Simulation summary

1. a-Te0.5S0.3Si0.15As0.05: r2SCAN+rVV10 (remark: a learned potential made the glass) density 4.142 g/cm³, Young's modulus 14.8 GPa, mean coordination 2.41, mean bond length 2.456 Å, formation energy -0.208 eV/atom
2. a-H0.45C0.25Si0.2O0.1 (2.290 g/cm3): r2SCAN+rVV10 (remark: a learned potential made the glass) Young's modulus 126 GPa, mean bond length 1.776 Å, formation energy -0.476 eV/atom, pressure 11 GPa
3. a-Si0.57B0.31Al0.12O1.78: r2SCAN (remark: a learned potential made the glass) static dielectric constant 3.83
4. amorphous silicon-boron-carbon-nitrogen (28 at.% Si, 20 at.% B, 42 at.% C and 10 at.% N, 2.914 g/cm3): r2SCAN+rVV10 (remark: a learned potential made the glass) Young's modulus 317 GPa, mean bond length 1.749 Å, formation energy 0.0504 eV/atom, pressure 4.2 GPa